DFT results

Formula; Space group; Case; Theory; Result
chalcopyrite CaGeN₂; -; p-type carriers; r2SCAN+SOC; "S (600 K, doping 1e+18 cm⁻³) 615 μV K⁻¹; S (600 K, doping 1e+19 cm⁻³) 417 μV K⁻¹; S (600 K, doping 1e+20 cm⁻³) 230 μV K⁻¹; S (600 K, doping 1e+21 cm⁻³) 111 μV K⁻¹"
CuGaTeSe; Cc, #9; conduction electrons; HSE06+SOC; "S (600 K, doping 1e+18 cm⁻³) -317 μV K⁻¹; S (600 K, doping 1e+19 cm⁻³) -150 μV K⁻¹; S (600 K, doping 1e+20 cm⁻³) -99 μV K⁻¹"